- Hf2ZrNb2S10 [P3m1, trigonal], point defect Ta_Nb (site 1 of 2), 1 of 6 replaced: r2SCAN meta-GGA (remark: doubtful: it includes the strain energy of another functional's geometry) substitutional energy -0.04 eV
- RuSn2 [I4/mcm, tetragonal], point defect As_Sn, 1 of 16 replaced: BEEF-vdW (remark: doubtful: it includes the strain energy of another functional's geometry) substitutional energy 0.11 eV
- delafossite LaCuO2 [R-3m], Nb substituting for Cu, 1 in 8: SevenNet-l3i5 (machine-learned potential) substitutional energy 1.98 eV
- δ-AuSn [P63/mmc], Na substituting for Sn, 1 in 16: HSE06 hybrid DFT (remark: doubtful) substitutional energy -0.26 eV
- Ca3Zn2As4 [C2/m], Mg substituting for Zn, 1 in 8: DFT (PBEsol) substitutional energy -0.41 eV
- Y2PTe [R3m], Zr substituting for Y (3-fold site), 1 in 14: HSE06 hybrid DFT substitutional energy 1.00 eV
- magnesium orthotitanate (Mg2TiO4) [Pbam, orthorhombic], point defect Nb_Ti, 1 of 4 replaced: DFT (PBEsol) (remark: doubtful) substitutional energy 1.80 eV
- YZrSb [I4/mmm], Bi substituting for Sb, 1 in 10: PET-OMat-S (machine-learned potential) substitutional energy 0.79 eV
- PbN2S2 [P212121, orthorhombic], point defect Cl_S (1-fold site), 1 of 16 replaced: r2SCAN+rVV10 substitutional energy 0.97 eV
- WPO5 [C2/c, monoclinic], point defect S_P, 1 of 4 replaced: r2SCAN+SOC substitutional energy 5.32 eV
- ordered In0.25Ga0.75Sb [Pm, monoclinic], point defect Ge_Ga (site 2 of 3), 1 of 12 replaced: HSE06 hybrid DFT (remark: doubtful) substitutional energy 1.39 eV
- K2NaSbCl6 [R3, rhombohedral], point defect Cs_K (site 2 of 2), 1 of 8 replaced: PBEsol+D3(BJ) substitutional energy -0.40 eV